{"formula": "BaRh2In5", "sg": "Immm", "xc": "r2SCAN", "bulk modulus [GPa]": 61}
{"formula": "GaPOS3", "sg": "P1", "xc": "r2SCAN", "bulk modulus [GPa]": 28}
{"formula": "CaV2Ru3", "sg": "P4/mmm", "xc": "r2SCAN", "bulk modulus [GPa]": 149}
{"formula": "Ta6Cr7", "sg": "R-3m", "xc": "r2SCAN", "bulk modulus [GPa]": 243}
{"formula": "Au4Zn3Ga", "sg": "I4/mmm", "xc": "r2SCAN", "bulk modulus [GPa]": 129}
{"formula": "BaSe2S", "sg": "P-42_1m", "xc": "r2SCAN+rVV10", "bulk modulus [GPa]": 37}
{"formula": "Y5BiTe4", "sg": "I4/mmm", "xc": "r2SCAN+rVV10", "bulk modulus [GPa]": 67}
{"formula": "Mg8RhPd2", "sg": "Immm", "xc": "r2SCAN", "bulk modulus [GPa]": 70}
{"formula": "TiTa3", "sg": "P4/mmm", "xc": "r2SCAN", "bulk modulus [GPa]": 166}
{"formula": "bcc Cr", "xc": "r2SCAN", "bulk modulus [GPa]": 108, "lab value": "bulk modulus = 160.1 GPa (293 K)"}
{"formula": "La2IrPdP2O2", "sg": "P-4m2", "xc": "r2SCAN", "bulk modulus [GPa]": 101}
{"formula": "HfTiCoIr", "sg": "F-43m", "xc": "r2SCAN", "bulk modulus [GPa]": 191}
{"formula": "SrLaAgSe3", "sg": "P21/m", "xc": "r2SCAN+rVV10", "bulk modulus [GPa]": 36}
{"formula": "Ca2ZnF6", "sg": "P21/c", "xc": "r2SCAN", "bulk modulus [GPa]": 38}
{"formula": "Ti2NiPd", "sg": "Pm", "xc": "r2SCAN", "bulk modulus [GPa]": 163}
{"formula": "K2MoH7", "sg": "C2/c", "xc": "r2SCAN", "bulk modulus [GPa]": 40}
{"formula": "SrNb2S4", "sg": "Pbcm", "xc": "r2SCAN", "bulk modulus [GPa]": 83}
{"formula": "Ti2Ni3CuAl2", "sg": "P3m1", "xc": "r2SCAN", "bulk modulus [GPa]": 163}
{"formula": "Sr4FeRuO8", "sg": "Cmmm", "xc": "r2SCAN+U", "bulk modulus [GPa]": 131}
{"formula": "Ni2Ge", "sg": "Pnma", "xc": "r2SCAN", "bulk modulus [GPa]": 185}
{"formula": "Ca2CrMoO6", "sg": "P2_1/c", "xc": "r2SCAN+U", "bulk modulus [GPa]": 182}
{"formula": "Au6AlGe2", "sg": "C2/m", "xc": "r2SCAN", "bulk modulus [GPa]": 96}
{"formula": "Y2Rh6B", "sg": "Fm-3m", "xc": "r2SCAN", "bulk modulus [GPa]": 189}
{"formula": "Sr2Fe2(PO4)3F2", "sg": "P-1", "xc": "r2SCAN+U", "bulk modulus [GPa]": 70}
{"formula": "YAgBi2", "sg": "P4/nmm", "xc": "r2SCAN+rVV10", "bulk modulus [GPa]": 66}
{"formula": "Ta2MoPt", "sg": "P4/mmm", "xc": "r2SCAN", "bulk modulus [GPa]": 253}
{"formula": "V3FeAs4", "sg": "Pm", "xc": "r2SCAN", "bulk modulus [GPa]": 98}
{"formula": "AgPS3", "sg": "P4_2/mnm", "xc": "r2SCAN+rVV10", "bulk modulus [GPa]": 21}
{"formula": "TaWSe4", "sg": "P-6m2", "xc": "r2SCAN+rVV10", "bulk modulus [GPa]": 49}
{"formula": "MgRhPdSb", "sg": "F-43m", "xc": "r2SCAN", "bulk modulus [GPa]": 133}
{"formula": "Nb4C2SbAs", "sg": "P-6m2", "xc": "r2SCAN", "bulk modulus [GPa]": 196}
{"formula": "ordered Hf0.5Zr1.5Co", "sg": "Fmm2", "xc": "r2SCAN", "bulk modulus [GPa]": 114}